SOGGA gives HfZn3 (space group Pm-3m, cubic) a density of states within about 0.2 eV of the Fermi energy of 0.598 states/eV per atom, a ⟨v_F⟩ of 4.828 10⁵ m/s, a Hill shear modulus of 51.83 GPa, a Young's modulus E in the Hill approximation of 135.7 GPa, a C11 of 150.4 GPa and a C12 of 103.1 GPa.

DFT (PBEsol) predicts that ordered Sn0.2Si0.4Ge0.4 (space group Cm, monoclinic) (at 1 GPa) (remark: without LO-TO splitting) has a maximum zone-center phonon frequency (no LO-TO splitting) of 401 1/cm.

DFT (PBEsol) gives PbSi4C3Ge2 (space group Cm) a density of states within about 0.2 eV of the Fermi energy of 0.112 states/eV per atom.

r2SCAN+SOC gives Na3H2F (space group Immm, orthorhombic) an average electron effective mass of 0.53 m0.